First-principles data

- orthorhombic lanthanum palladium gold antimonide (La2Pd3AuSb4) (C222): SG4 N(E) within ~0.4 eV of EF 0.370 states/eV per atom
- cubic NbCo2Cu intermetallic (Fm-3m): r²SCAN N(E) within ~0.4 eV of EF 0.495 states/eV per atom
- trigonal calcium manganese oxide (Ca2MnO3) (P-3m1), Bi_Mn defect, 1 of 4 replaced: HSE06 (remark: doubtful) total spin moment per cell 14.02 μB
- trigonal nickel tin antimonide (NiSnSb2) (P3m1), (11-20) surface, 8.2-Å-thick slab: mBEEF N(E) within ~0.2 eV of EF 0.420 states/eV per atom
- orthorhombic tin gallium oxide (SnGa4O7) (Pmn21): HSE06 theoretical widest DOS gap near the Fermi level EF 3.886 eV, theoretical gap between the highest occupied and lowest unoccupied levels 3.886 eV
- monoclinic Cd4S4SeZn (Cm), neutral Se_Cd defect (site 3 of 4), simulation box of 30 atoms: r²SCAN average outward relaxation of the first-neighbor shell around the defect 0.055 angstrom, largest displacement magnitude among host-lattice atoms 0.176 angstrom
- monoclinic sodium iron oxide (NaFeO2) (Pc), Co_Fe defect, 1 of 8 replaced: optB88-vdW total spin moment per cell 1 μB, max. atomic spin moment ms 3.575 μB
- monoclinic MoS3SeV (Pm): r2SCAN+D3(BJ) N(E) within ~0.4 eV of EF 0.507 states/eV per atom